an O vacancy with added H near the interface of SiO2 on Si0.75Ge0.25(001) strained to Si (1.8 Å into the amorphous SiO2 from interface 1) was studied in HSE (remark: one site in one model; its depth differs with its charge; not checked against measurements), where its passivation energy referenced to molecular H2 (negative = exothermic, EF at mid-gap of Si0.75Ge0.25) equals 0.67 eV.
a near-interface N vacancy complexed with 2 H atoms at Si3N4/Si(001) (a-Si3N4 side of interface 1, d = 2.1 Å) was studied in r²SCAN (remark: one site in one model; the defect moves or rebonds away from this site; includes a wider rearrangement of the stack; not checked against measurements), where its passivation energy relative to H2 molecules (negative if exothermic) with the Fermi level at Si midgap equals -1.25 eV.
C on Si's site with added H near the interface of nitrided SiO2 on the polar faces of 4H-SiC (0.7 Å inside 4H-SiC at interface 1 with nitrided SiO2 (Si face, (0001))) was studied in HSE (remark: one site in one model; the passivant doesn't stay bonded at the defect; not checked against measurements), where its reaction energy ΔE for passivation with H2 molecules as the atom reservoir (ΔE < 0 if exothermic, EF at midgap in 4H-SiC) equals -0.64 eV.
Within HISS, an O vacancy with added 2 H near the interface of SiO2 on the polar faces of Al0.25Ga0.75N (1.0 Å into the amorphous SiO2 from interface 1, the metal face, (0001), of Al0.25Ga0.75N against SiO2) (remark: one site in one model; includes a wider rearrangement of the stack; not checked against measurements) is found to have a passivation energy referenced to molecular H2 (negative = exothermic, EF at mid-gap of Al0.25Ga0.75N) of -1.31 eV.
an O vacancy with added H near the interface of HfO2/SiO2 on Si(001) (depth 0.1 Å into a-SiO2 above interface 1, the upper Si(001) face) was studied in HSE (remark: one site in one model; not checked against measurements), where its passivation energy relative to H2 molecules (negative if exothermic) with the Fermi level at Si midgap equals 0.67 eV.
an O vacancy with added 2 H near the interface of amorphous Al2O3 on β-Ga2O3(-201) (3.3 Å into the β-Ga2O3 from interface 1) was studied in HISS (remark: one site in one model; includes a wider rearrangement of the stack; its depth differs with its charge; not checked against measurements), where its passivation reaction energy (negative if exothermic) exchanging atoms with H2 molecules (Fermi level at mid-gap of β-Ga2O3) equals -1.49 eV.
Within HSE, an N dangling bond (backed by two Ga and one Al) with added H near the interface of Si3N4 on the polar faces of Al0.25Ga0.75N (1.1 Å into the Al0.25Ga0.75N from interface 2, the N face, (000-1), of Al0.25Ga0.75N against Si3N4) (remark: one site in one model; a lower structure may be missing; not checked against measurements) is found to have a passivation energy referenced to molecular H2 (negative = exothermic, EF at mid-gap of Al0.25Ga0.75N) of -2.27 eV.
the V_O + 2H defect close to the orthorhombic HfO2(100)/amorphous SiO2 interface (d = 0.7 Å from interface 1, in the o-HfO2 region) was studied in r²SCAN (remark: one site in one model; a lower state of another sort isn't counted; not checked against measurements), where its passivation energy referenced to molecular H2, negative when exothermic, with EF at mid-gap of orthorhombic HfO2 equals -0.73 eV.